First-principles data

According to ωB97M-V//r²SCAN+rVV10, the etch step (*N)2(*NH)SiF + HF(g) → (*N)(*NH)SiF2 + *NH (HF breaking the Si-N back bond (to *N)) on β-Si3N4(0001) with 6.0 NH2 and 6.0 NH per nm² (1.50 nm² cell) (remark: not checked against measurements) has an adsorption energy before reaction (negative if bound) of -0.66 eV, a reaction energy (from the separated reactants to the product) of 0.09 eV and a reaction energy (from the separated reactants to the product, at the best site found) of -0.16 eV.